At the GGA-PBEsol level, Hf2AuC in P63/mmc shows a phonon-limited electrical resistivity at 300 K in the lowest-resistivity direction of 30.38 uOhm cm, a resistivity anisotropy ρ_max/ρ_min of 1.92, a phonon-limited electrical resistivity at 77 K from the Ziman formula of 6.90 uOhm cm, a phonon-limited (1/ρ)(dρ/dT) at T = 300 K of 0.37 % per K, an electron mean free time in the Drude model at 300 K of 6.6 fs and a plasma frequency (PBEsol) of 4.51 eV.
At the r²SCAN level, NaCa2N in P-3m1 shows a phonon-limited electrical resistivity at 300 K in the lowest-resistivity direction of 4.81 uOhm cm.
At the GGA-PBEsol level, cubic TaC shows a phonon-limited electrical resistivity at 300 K in the lowest-resistivity direction of 14.77 uOhm cm, a resistivity anisotropy ρ_max/ρ_min of 1.00 and an electrical resistivity of a square nanowire 8 nm wide at 300 K of 19.5 uOhm cm.
According to GGA-PBEsol, YRhH4 in Cmcm has a phonon-limited electrical resistivity at 300 K in the lowest-resistivity direction of 12.18 uOhm cm, a resistivity anisotropy ρ_max/ρ_min of 7.10, a phonon-limited electrical resistivity at 77 K from the Ziman formula of 2.87 uOhm cm, a phonon-limited (1/ρ)(dρ/dT) at T = 300 K of 0.471 % per K, an electron mean free time in the Drude model at 300 K of 13.6 fs and a plasma frequency (PBEsol) of 4.03 eV.
According to r²SCAN, CeRhPN in P4/nmm has a phonon-limited electrical resistivity at 300 K in the lowest-resistivity direction of 31.84 uOhm cm, a resistivity anisotropy ρ_max/ρ_min of 19.84, an electrical resistivity due to phonon scattering at 77 K, calculated with Ziman's formula and the r2SCAN functional of 5.61 uOhm cm, a r2SCAN relative temperature coefficient of the electron-phonon resistivity, d(ln ρ)/dT, at 300 K of 0.391 % per K, a Drude mean free time of electrons at 300 K from the r2SCAN functional of 17.1 fs and an unscreened plasma frequency ω_p from the r²SCAN functional of 2.48 eV.
According to GGA-PBEsol, C49 TiGe2 has a phonon-limited electrical resistivity at 300 K in the lowest-resistivity direction of 19.00 uOhm cm, a resistivity anisotropy ρ_max/ρ_min of 2.83, a phonon-limited electrical resistivity at 77 K from the Ziman formula of 2.67 uOhm cm, a phonon-limited (1/ρ)(dρ/dT) at T = 300 K of 0.39 % per K, an electron mean free time in the Drude model at 300 K of 21.6 fs and a plasma frequency (PBEsol) of 3.05 eV.
According to GGA-PBEsol, ThSb2 in P4/nmm has a phonon-limited electrical resistivity at 300 K in the lowest-resistivity direction of 15.13 uOhm cm, a resistivity anisotropy ρ_max/ρ_min of 2.27 and an electrical resistivity of a square nanowire 8 nm wide at 300 K of 37.2 uOhm cm.
At the GGA-PBEsol level, LiPd in P-6m2 shows a phonon-limited electrical resistivity at 300 K in the lowest-resistivity direction of 2.73 uOhm cm, a resistivity anisotropy ρ_max/ρ_min of 3.52, a phonon-limited electrical resistivity at 77 K from the Ziman formula of 0.54 uOhm cm, a phonon-limited (1/ρ)(dρ/dT) at T = 300 K of 0.37 % per K, an electron mean free time in the Drude model at 300 K of 34.2 fs and a plasma frequency (PBEsol) of 6.32 eV.
At the GGA-PBEsol level, B2 CoAl in Pm-3m shows a phonon-limited electrical resistivity at 300 K in the lowest-resistivity direction of 3.77 uOhm cm, a resistivity anisotropy ρ_max/ρ_min of 1.00, a phonon-limited electrical resistivity at 77 K from the Ziman formula of 0.29 uOhm cm, a phonon-limited (1/ρ)(dρ/dT) at T = 300 K of 0.42 % per K, an electron mean free time in the Drude model at 300 K of 79.6 fs and a plasma frequency (PBEsol) of 4.04 eV.
According to GGA-PBEsol, ThSbSe in P4/nmm has a phonon-limited electrical resistivity at 300 K in the lowest-resistivity direction of 9.98 uOhm cm, a resistivity anisotropy ρ_max/ρ_min of 15.62, a phonon-limited electrical resistivity at 77 K from the Ziman formula of 2.79 uOhm cm, a phonon-limited (1/ρ)(dρ/dT) at T = 300 K of 0.35 % per K, an electron mean free time in the Drude model at 300 K of 16.0 fs and a plasma frequency (PBEsol) of 4.59 eV.
According to GGA-PBEsol, Ba2MgCd3 in R-3m has a phonon-limited electrical resistivity at 300 K in the lowest-resistivity direction of 80.89 uOhm cm, a resistivity anisotropy ρ_max/ρ_min of 1.23, a phonon-limited electrical resistivity at 77 K from the Ziman formula of 19.62 uOhm cm, a phonon-limited (1/ρ)(dρ/dT) at T = 300 K of 0.34 % per K, an electron mean free time in the Drude model at 300 K of 3.8 fs and a plasma frequency (PBEsol) of 3.87 eV.
According to r²SCAN, La2PBr2 in P-3m1 has a phonon-limited electrical resistivity at 300 K in the lowest-resistivity direction of 33.70 uOhm cm.
At the r²SCAN level, beta-ZrSi in Cmcm shows a phonon-limited electrical resistivity at 300 K in the lowest-resistivity direction of 11.42 uOhm cm, a resistivity anisotropy ρ_max/ρ_min of 1.31, an electrical resistivity due to phonon scattering at 77 K, calculated with Ziman's formula and the r2SCAN functional of 1.29 uOhm cm, a r2SCAN relative temperature coefficient of the electron-phonon resistivity, d(ln ρ)/dT, at 300 K of 0.403 % per K, a Drude mean free time of electrons at 300 K from the r2SCAN functional of 27.1 fs and an unscreened plasma frequency ω_p from the r²SCAN functional of 3.67 eV.
According to GGA-PBEsol, Y2Os in I4/mmm has a phonon-limited electrical resistivity at 300 K in the lowest-resistivity direction of 8.96 uOhm cm, a resistivity anisotropy ρ_max/ρ_min of 1.31 and an electrical resistivity of a square nanowire 8 nm wide at 300 K of 25.9 uOhm cm.
According to GGA-PBEsol, CrB-type HfAl in Cmcm has a phonon-limited electrical resistivity at 300 K in the lowest-resistivity direction of 16.49 uOhm cm, a resistivity anisotropy ρ_max/ρ_min of 2.98, a phonon-limited electrical resistivity at 77 K from the Ziman formula of 5.31 uOhm cm, a phonon-limited (1/ρ)(dρ/dT) at T = 300 K of 0.35 % per K, an electron mean free time in the Drude model at 300 K of 8.0 fs and a plasma frequency (PBEsol) of 4.65 eV.
According to GGA-PBEsol, Mg3CuAl3Si2 in P-62m has a phonon-limited electrical resistivity at 300 K in the lowest-resistivity direction of 13.53 uOhm cm, a resistivity anisotropy ρ_max/ρ_min of 1.31, a phonon-limited electrical resistivity at 77 K from the Ziman formula of 1.74 uOhm cm, a phonon-limited (1/ρ)(dρ/dT) at T = 300 K of 0.39 % per K, an electron mean free time in the Drude model at 300 K of 12.3 fs and a plasma frequency (PBEsol) of 4.97 eV.
At the r²SCAN level, Sr2Hg in I4/mmm shows a phonon-limited electrical resistivity at 300 K in the lowest-resistivity direction of 21.13 uOhm cm, a resistivity anisotropy ρ_max/ρ_min of 1.02, an electrical resistivity due to phonon scattering at 77 K, calculated with Ziman's formula and the r2SCAN functional of 4.94 uOhm cm, a r2SCAN relative temperature coefficient of the electron-phonon resistivity, d(ln ρ)/dT, at 300 K of 0.34 % per K, a Drude mean free time of electrons at 300 K from the r2SCAN functional of 14.2 fs and an unscreened plasma frequency ω_p from the r²SCAN functional of 4.02 eV.
At the GGA-PBEsol level, Pd3In in Pmma shows a phonon-limited electrical resistivity at 300 K in the lowest-resistivity direction of 6.60 uOhm cm, a resistivity anisotropy ρ_max/ρ_min of 1.16, a phonon-limited electrical resistivity at 77 K from the Ziman formula of 1.26 uOhm cm, a phonon-limited (1/ρ)(dρ/dT) at T = 300 K of 0.353 % per K, an electron mean free time in the Drude model at 300 K of 28.7 fs and a plasma frequency (PBEsol) of 4.92 eV.
At the GGA-PBEsol level, PaRhGa2 in Cmcm shows a phonon-limited electrical resistivity at 300 K in the lowest-resistivity direction of 34.09 uOhm cm, a resistivity anisotropy ρ_max/ρ_min of 2.49, a phonon-limited electrical resistivity at 77 K from the Ziman formula of 9.46 uOhm cm, a phonon-limited (1/ρ)(dρ/dT) at T = 300 K of 0.35 % per K, an electron mean free time in the Drude model at 300 K of 28.4 fs and a plasma frequency (PBEsol) of 1.84 eV.
At the GGA-PBEsol level, CaNbN2 in R-3m shows a phonon-limited electrical resistivity at 300 K in the lowest-resistivity direction of 57.42 uOhm cm, a resistivity anisotropy ρ_max/ρ_min of 1.60, a phonon-limited electrical resistivity at 77 K from the Ziman formula of 9.00 uOhm cm, a phonon-limited (1/ρ)(dρ/dT) at T = 300 K of 0.40 % per K, an electron mean free time in the Drude model at 300 K of 2.9 fs and a plasma frequency (PBEsol) of 5.05 eV.
According to GGA-PBEsol, Zr2TlC in P63/mmc has a phonon-limited electrical resistivity at 300 K in the lowest-resistivity direction of 10.11 uOhm cm, a resistivity anisotropy ρ_max/ρ_min of 5.97, a phonon-limited electrical resistivity at 77 K from the Ziman formula of 1.97 uOhm cm, a phonon-limited (1/ρ)(dρ/dT) at T = 300 K of 0.39 % per K, an electron mean free time in the Drude model at 300 K of 24.3 fs and a plasma frequency (PBEsol) of 3.79 eV.
At the r²SCAN level, ThSbTe in P4/nmm shows a phonon-limited electrical resistivity at 300 K in the lowest-resistivity direction of 20.80 uOhm cm, a resistivity anisotropy ρ_max/ρ_min of 19.78, an electrical resistivity due to phonon scattering at 77 K, calculated with Ziman's formula and the r2SCAN functional of 6.18 uOhm cm, a r2SCAN relative temperature coefficient of the electron-phonon resistivity, d(ln ρ)/dT, at 300 K of 0.345 % per K, a Drude mean free time of electrons at 300 K from the r2SCAN functional of 9.4 fs and an unscreened plasma frequency ω_p from the r²SCAN functional of 4.14 eV.
At the GGA-PBEsol level, Hf2SnC MAX phase in P63/mmc shows a phonon-limited electrical resistivity at 300 K in the lowest-resistivity direction of 12.48 uOhm cm, a resistivity anisotropy ρ_max/ρ_min of 1.82, a phonon-limited electrical resistivity at 77 K from the Ziman formula of 2.34 uOhm cm, a phonon-limited (1/ρ)(dρ/dT) at T = 300 K of 0.381 % per K, an electron mean free time in the Drude model at 300 K of 12.9 fs and a plasma frequency (PBEsol) of 5.08 eV.
At the GGA-PBEsol level, CaNi2Zn3 in P6/mmm shows a phonon-limited electrical resistivity at 300 K in the lowest-resistivity direction of 6.57 uOhm cm, a resistivity anisotropy ρ_max/ρ_min of 2.42, a phonon-limited electrical resistivity at 77 K from the Ziman formula of 1.86 uOhm cm, a phonon-limited (1/ρ)(dρ/dT) at T = 300 K of 0.36 % per K, an electron mean free time in the Drude model at 300 K of 14.3 fs and a plasma frequency (PBEsol) of 5.64 eV.
According to GGA-PBEsol, LiPd2H in I4/mmm has a phonon-limited electrical resistivity at 300 K in the lowest-resistivity direction of 4.08 uOhm cm, a resistivity anisotropy ρ_max/ρ_min of 1.19, a phonon-limited electrical resistivity at 77 K from the Ziman formula of 0.64 uOhm cm, a phonon-limited (1/ρ)(dρ/dT) at T = 300 K of 0.40 % per K, an electron mean free time in the Drude model at 300 K of 25.4 fs and a plasma frequency (PBEsol) of 6.69 eV.
According to GGA-PBEsol, HfZr in P-6m2 has a phonon-limited electrical resistivity at 300 K in the lowest-resistivity direction of 43.84 uOhm cm, a resistivity anisotropy ρ_max/ρ_min of 1.11, a phonon-limited electrical resistivity at 77 K from the Ziman formula of 8.70 uOhm cm, a phonon-limited (1/ρ)(dρ/dT) at T = 300 K of 0.35 % per K, an electron mean free time in the Drude model at 300 K of 7.1 fs and a plasma frequency (PBEsol) of 3.89 eV.
At the GGA-PBEsol level, Pt3CdIn2 in P6/mmm shows a phonon-limited electrical resistivity at 300 K in the lowest-resistivity direction of 4.77 uOhm cm, a resistivity anisotropy ρ_max/ρ_min of 4.40, a phonon-limited electrical resistivity at 77 K from the Ziman formula of 2.00 uOhm cm, a phonon-limited (1/ρ)(dρ/dT) at T = 300 K of 0.35 % per K, an electron mean free time in the Drude model at 300 K of 15.9 fs and a plasma frequency (PBEsol) of 5.59 eV.
At the GGA-PBEsol level, Sc2MgRu in P4/mmm shows a phonon-limited electrical resistivity at 300 K in the lowest-resistivity direction of 9.72 uOhm cm, a resistivity anisotropy ρ_max/ρ_min of 2.46, a phonon-limited electrical resistivity at 77 K from the Ziman formula of 2.10 uOhm cm, a phonon-limited (1/ρ)(dρ/dT) at T = 300 K of 0.374 % per K, an electron mean free time in the Drude model at 300 K of 25.0 fs and a plasma frequency (PBEsol) of 3.49 eV.
At the r²SCAN level, KAlGe in P4/nmm shows a phonon-limited electrical resistivity at 300 K in the lowest-resistivity direction of 70.74 uOhm cm, a resistivity anisotropy ρ_max/ρ_min of 203.97, an electrical resistivity due to phonon scattering at 77 K, calculated with Ziman's formula and the r2SCAN functional of 18.89 uOhm cm, a r2SCAN relative temperature coefficient of the electron-phonon resistivity, d(ln ρ)/dT, at 300 K of 0.36 % per K, a Drude mean free time of electrons at 300 K from the r2SCAN functional of 11.7 fs and an unscreened plasma frequency ω_p from the r²SCAN functional of 1.99 eV.
At the GGA-PBEsol level, Fe3Sn in Pm-3m shows a phonon-limited electrical resistivity at 300 K in the lowest-resistivity direction of 33.07 uOhm cm, an average current spin polarisation with electron–phonon scattering alone of 50 %, an abs(mean current spin polarization), e–ph scattering only of 50 % and a maximum spin polarization of the phonon-limited current over all directions of 50 %.
According to GGA-PBEsol, ScRh2Al in Fm-3m has a phonon-limited electrical resistivity at 300 K in the lowest-resistivity direction of 7.83 uOhm cm, a resistivity anisotropy ρ_max/ρ_min of 1.00, a phonon-limited electrical resistivity at 77 K from the Ziman formula of 0.91 uOhm cm, a phonon-limited (1/ρ)(dρ/dT) at T = 300 K of 0.39 % per K, an electron mean free time in the Drude model at 300 K of 87.6 fs and a plasma frequency (PBEsol) of 2.67 eV.
According to GGA-PBEsol, Sc4SnCN2 in P3m1 has a phonon-limited electrical resistivity at 300 K in the lowest-resistivity direction of 19.18 uOhm cm, a resistivity anisotropy ρ_max/ρ_min of 115.43 and an electrical resistivity of a square nanowire 8 nm wide at 300 K of 28.8 uOhm cm.